First-principles data

compound; space group; method; result
InAlGaLi₃O₆; Cm, monoclinic; GGA-PBEsol; "average distance between Al and its 6 nearest neighbours 1.953 angstrom; average distance between In and its 6 nearest neighbours 2.168 angstrom"
Sc4AlGaN6; C2/m; GGA-PBEsol; "average distance between Al and its 6 nearest neighbours 2.117 angstrom; average distance between Ga and its 6 nearest neighbours 2.194 angstrom"
AlSc₂YN₄; Pmm2, orthorhombic; r2SCAN meta-GGA; average distance between Al and its 6 nearest neighbours 2.220 angstrom
InAlSc₃N₅; Imm2, orthorhombic; DFT-LDA; average distance between Al and its 6 nearest neighbours 2.132 angstrom
GaAl₃K₂Rb₂H₁₆; C2/m, monoclinic; GGA-PBEsol; "average distance between Al and its 6 nearest neighbours 1.764 angstrom; average distance between Ga and its 6 nearest neighbours 1.789 angstrom"
CuAlW2O8; C2/c; GGA-PBEsol; average distance between Al and its 6 nearest neighbours 1.912 angstrom
Sc6Al3GaN10; Amm2; r2SCAN meta-GGA; average distance between Al and its 6 nearest neighbours 2.158 angstrom
NbAl₅C₆; C2/m, monoclinic; GGA-PBE; average distance between Al and its 6 nearest neighbours 2.152 angstrom
AlSc₃YN₅; Imm2, orthorhombic; GGA-PBEsol; average distance between Al and its 6 nearest neighbours 2.196 angstrom
In₃Al₂ScY₂N₈; Cmm2, orthorhombic; GGA-PBE; average distance between Al and its 6 nearest neighbours 2.214 angstrom
InAlN₂; P2/m, monoclinic; r2SCAN meta-GGA; average distance between Al and its 6 nearest neighbours 2.123 angstrom
Al₆ZnAgHf₄; C2/m, monoclinic; GGA-PBEsol; average distance between Al and its 6 nearest neighbours 2.624 angstrom